Computed values

Task: estimate the r2SCAN result for wurtzite ZnO with Se on 8.33% of the anion sites (stress-free, Zn48O44Se4 cell, single domain) (remark: the same calculation in r2SCAN+rVV10 missed its lab check).
Answer: piezoelectric constant d33 10.9 pm/V, piezoelectric constant d31 -5.5 pm/V, piezoelectric constant d15 -12.5 pm/V and piezoelectric constant d33,f of a clamped film (along c) 5.62 pm/V

Q: What does r2SCAN give for Ga0.75Sc0.25N (wurtzite), Lu content 12.5% of cation sites (zero pressure, one Ga30Sc12Lu6N48 SQS, single-domain state) (remark: the same calculation in r2SCAN+rVV10 missed its lab check)?
A: The piezoelectric constant d33 is 19.2 pm/V, the piezoelectric constant d31 is -7.2 pm/V, the piezoelectric constant d15 is -2.7 pm/V and the piezoelectric constant d33,f of a clamped film (along c) is 10.45 pm/V.